Calculated properties

[WC] CaBe₂Ge₂ in #129: ΔH_f = -0.32 eV atom⁻¹
[LDA] TaSiC₂ in #186: ΔH_f = 0.11 eV atom⁻¹